{"formula": "ZnTi6N4", "sg": "P63/mmc", "case": "(0001) surface", "xc": "r²SCAN", "work function [eV]": 3.7}
{"formula": "orthorhombic TiGe", "sg": "Pnma", "xc": "GGA-PBEsol", "formation energy [eV/atom]": -0.7}
{"formula": "chalcopyrite AgGaSe₂", "xc": "derived from DFT (r2SCAN)", "band gap of the r2SCAN run from which G0W0 starts [eV]": 0.84}
{"formula": "CaO3", "sg": "P-421m", "xc": "HSE", "net magnetic moment [μB/atom]": 0.0}
{"formula": "monoclinic PdSO₃", "sg": "P2₁/m", "xc": "G0W0@r2SCAN (with r2SCAN's spin-orbit coupling added)", "calculated least direct gap by G0W0 with spin-orbit coupling [eV]": 3.00, "calculated excess of the least direct gap over the band gap by G0W0 with spin-orbit coupling [eV]": 0.21}
{"formula": "rhombohedral Bi₆NpO₁₂", "sg": "R-3", "xc": "HSE", "volume [Å³/atom]": 17}
{"formula": "cubic Bi₄Si₃O₁₂", "sg": "I-43d", "xc": "r2SCAN+rVV10", "formation energy [eV/atom]": -2.2}
{"formula": "tetragonal Zr₂CoCuSn₂", "sg": "I-42d", "xc": "r²SCAN", "density [g/cm³]": 7.76, "energy above competing phases [meV/atom]": -81, "cohesive energy [eV/atom]": 4.95}
{"formula": "hexagonal CaNi₂Zn₃", "sg": "P6/mmm", "case": "(30-31) facet, ISPIN = 1", "xc": "r²SCAN", "surface energy [J/m2]": 1.3}
{"formula": "rhombohedral TiMoC₂", "sg": "R-3m", "xc": "the relaxation of a second structure type (r2SCAN)", "calculated change of the functional's gap to the chalcopyrite form [eV]": 0.00, "change of volume to the chalcopyrite form [%]": 26.8}
{"formula": "tetragonal Fe₄Co₅", "sg": "I4/mmm", "xc": "r²SCAN", "bulk modulus [GPa]": 196}
{"formula": "monoclinic Li₃BO₃", "sg": "P2₁/c", "xc": "the RPA on formation and cohesion (on r2SCAN's orbitals)", "cohesive energy by the RPA [eV per atom]": 4.93, "formation energy by the RPA [eV per atom]": -2.467}
{"formula": "rhombohedral La₃Rh₂", "sg": "R-3", "xc": "r²SCAN", "bulk modulus [GPa]": 56}
{"formula": "tetragonal Ti₄O₅", "sg": "I4/m", "xc": "r2SCAN+U", "formation energy [eV/atom]": -2.9}
{"formula": "tetragonal Fe₅Si₂B", "sg": "I4/mcm", "xc": "r²SCAN", "magnetisation μ0M in r2SCAN [T]": 0.00}
{"formula": "rhombohedral BiScO₃", "sg": "R3c", "xc": "r2SCAN+rVV10", "net magnetic moment [μB/atom]": 0.0}
{"formula": "monoclinic Hf₃ZrN", "sg": "Pm", "xc": "r²SCAN", "formation energy [eV/atom]": -0.8}
{"formula": "orthorhombic Cu₃AsSe₄", "sg": "Pmn2₁", "xc": "r²SCAN", "remark": "the crystal is unstable", "energy given off on taking up O2 [eV per molecule]": 4.04}
{"formula": "alpha-AlF3", "sg": "R-3c", "case": "(11-26) surface", "xc": "r²SCAN", "surface energy [J/m2]": 1.1}
{"formula": "tetragonal CaFeO₂", "sg": "P-42₁m", "xc": "r2SCAN+U", "shear modulus [GPa]": 48, "Young's modulus [GPa]": 126}
{"formula": "tetragonal MnRu₂Al₃", "sg": "P4/mmm", "case": "(1 0 3) facet", "xc": "r²SCAN", "surface energy [J/m2]": 2.2}
{"formula": "Sb3Se4", "sg": "C2/m", "xc": "optB86b-vdW", "net magnetic moment [μB/atom]": 0.0}
{"formula": "orthorhombic Ca₃Mo₂O₇", "sg": "Cmc2₁", "xc": "r²SCAN", "density [g/cm³]": 4.67, "energy above competing phases [meV/atom]": 44, "cohesive energy [eV/atom]": 5.82}
{"formula": "monoclinic Zr₂CuAs", "sg": "P2₁/m", "xc": "r²SCAN", "density [g/cm³]": 7.39, "energy above competing phases [meV/atom]": 17, "cohesive energy [eV/atom]": 5.34, "states at Fermi level [per eV per atom]": 0.66}
{"formula": "rhombohedral W₃Mn₂₀C₆", "sg": "R-3m", "xc": "r²SCAN", "shear modulus [GPa]": 100, "Young's modulus [GPa]": 244}
{"formula": "Li4ScF7", "sg": "P-1", "xc": "HSE", "calculated band gap [eV]": 9.0}
{"formula": "spinel MgRh₂O₄", "xc": "r²SCAN", "calculated band gap [eV]": 1.6}
{"formula": "hexagonal LaTh₂Si₆", "sg": "P6/mmm", "case": "(11-20) facet", "xc": "r²SCAN", "work function [eV]": 4.3}
{"formula": "rhombohedral SrCa₂(PO₄)₂", "sg": "R-3m", "xc": "r²SCAN", "shear modulus [GPa]": 46, "Young's modulus [GPa]": 120}
{"formula": "hexagonal Li₈TiO₆", "sg": "P6₃cm", "xc": "r²SCAN", "net magnetic moment [μB/atom]": 0.0}
{"formula": "cubic SrYRh₄", "sg": "F-43m", "xc": "r²SCAN", "formation energy [eV/atom]": -0.5}
{"formula": "monoclinic K₂TeI₆", "sg": "P2₁/c", "xc": "HSE", "calculated least direct gap [eV]": 2.43}